First-principles data

monoclinic CeTi2O6 (space group #15)
functional: HSE06 with spin-orbit coupling
calculated band gap: 3.08 eV
observed: CeTi2O6 (C2/m): band gap 2.7 eV

monoclinic ordered In0.5GaAl0.5O3 (space group #15), O self-interstitial
functional: the study of a defect (r²SCAN, against HSE06's band edges)
defect's formation energy in mid-gap, under the growth that favours it: 3.30 eV
interstitial's formation energy in mid-gap, from its element: 2.20 eV

dolomite-type BaTi(BO3)2 (space group R-3)
functional: r²SCAN
shear modulus: 48 GPa
Young's modulus: 125 GPa

cubic PbTb4Te3 (space group #221)
functional: HSE
remark: 4f levels left out
calculated band gap: 0.00 eV